Simulation summary

Within PBE+D3, the V_Te⁰ defect (site 2 of 3) in HgCd5S3Te3 [Pm] (24-atom cell, from the pure elements) (remark: doubtful: it includes the strain energy of another functional's geometry) is found to have an E_f of 2.65 eV.

The Mn_Mo defect in AlMoB [C2/c] (1 in 10) was studied in WC (remark: doubtful), where its net magnetic moment of the simulation cell (spin only) equals 1.552 μB.

A (010)-oriented surface of Sb4SeTe5 [Cm] (4.2 Å film) was studied in PBE, where its electron affinity χ equals 3.52 eV.

Within WC, a (100)-oriented surface of In3NAs2 [Imm2] (4.0 Å film) is found to have a surface energy γ of 0.51 J/m2.

The (100) surface of InAl2SbAs2 [Imm2] (10.5 Å film) was studied in PBEsol, where its electron affinity χ equals 4.42 eV.

The V_C⁰ defect (next to 1 Si and 3 Zr) in ZrSiC2 [P3m1] (32-atom cell) was studied in HSEsol, where its calculated largest spacing between adjacent energy levels near the Fermi level equals 0.752 eV and its calculated E_LUMO − E_HOMO equals 0.197 eV.

Within PET-MAD-S 1.6 (machine-learned potential), a neutral N vacancy (next to 3 Hf and 3 Ti) in HfZrTi2N4 [R-3m] (32-atom cell, from the pure elements) is found to have an E_f of 3.08 eV.

Within MACE-MPA-0 (machine-learned potential), Ge2BiSb3Te8 [Pm] is found to have a formation enthalpy of -0.03 eV atom⁻¹.